Computed values

formula, system, method, remark, result
α-cristobalite SiO2(101) with 4.9 single silanols per nm², "C atom (in C6H18HfN3; bonded to 3 H and N; one of 2 alike) of the adsorbed product of the step O-Hf(NEtMe)3* + NH3 → O-Hf(NH2)(NEtMe)2* + HNEtMe (earlier: Hf(NEtMe)4 binds at O-H and loses NEtMe as HNEtMe), coverage 0.61 per nm²", r²SCAN ΔSCF on r²SCAN+rVV10 geometries, not checked against measurements; the product may have lower forms, "E_B(C 1s) − E_B(C 1s of C bonded to 3 H and one N in gaseous TEMAH) 0.01 eV; C 1s core-level shift in the initial-state approximation, referenced to C bonded to 3 H and one N in the free Hf(NEtMe)4 molecule 0.35 eV; final-state contribution to the C 1s core-level shift relative to C bonded to 3 H and N in gas-phase Hf(NEtMe)4 -0.34 eV"
amorphous InGaZnO4, "O atom (bonded to 1 In, 1 Ga and 2 Zn; 3.06 Å from the defect) at an O vacancy holding two H (charge +2; as one H on metal and a hydroxyl; the missing O was bonded to 1 In, 1 Ga and 1 Zn; nearest metals Ga at 1.8 Å, In at 2.4 Å, Zn at 2.5 Å, Zn at 3.0 Å and Ga at 3.6 Å)", LAK on r²SCAN geometries, such values missed their lab check; a learned potential made the glass, C_Q(¹⁷O) -3.42 MHz